1. α-cristobalite SiO2(101) with 4.9 single silanols per nm², C atom (in a molecule with no bond to the surface; bonded to 2 H and 2 C) of intact adsorbed Si(nPr)(OMe)3, coverage 0.61 per nm²: PBEsol ΔSCF on r2SCAN+rVV10 geometries (remark: not checked against measurements) core-level C 1s binding-energy shift (relative to C bonded to 2 H and 2 C in gaseous Si(nPr)(OMe)3) 0.60 eV